Computed values

According to DFT-r2SCAN, C bound to a monovacancy in hexagonal Os (P63/mmc) (nearest neighbors of C: 5 Os) (remark: not checked against measurements) has a binding energy of interstitial carbon to the vacancy excluding ZPE (positive for attraction) of 1.84 eV and a ZPE-corrected binding energy of interstitial carbon to the vacancy (positive for attraction) of 1.85 eV.